First-principles data

- Zn2HgMgTe2Se2 (#5): AM05 formation energy per atom -0.50 eV atom⁻¹
- TiSiC2 (P-4m2): LDA theoretical lowest direct band-gap energy E_dir 0.300 eV
- Ni9PtMn2 (#164): PBEsol+SOC net spin moment 1.01 μB/atom
- Ag4PdNi (#47): PBEsol+SOC density of electronic states g(E) within roughly 0.2 eV on either side of the Fermi level 0.518 states/eV per atom
- Ru6HfTa (#123): r2SCAN+SOC density of electronic states g(E) within roughly 0.2 eV on either side of the Fermi level 1.145 states/eV per atom
- CuCs3F6 (#2), under an applied pressure of 4 GPa: PBEsol+DMFT long-time d-shell moment in the paramagnet (maximum over sites) 1.796 μB, largest instantaneous d-shell magnetic moment 1.844 μB
- Zn3CdTe4 (#115), (001) in-plane biaxial strain of -1.6%: PBEsol+U energy difference ΔE with respect to the unstrained lattice 2.952 meV/atom, mean in-plane stress (negative in compression) -0.973 GPa
- NaLiZrF6 (P312): PET-MAD-S 1.6 (machine-learned potential) frequency of the lowest Γ-point optical mode (negative values denote imaginary frequencies) 98.77 cm⁻¹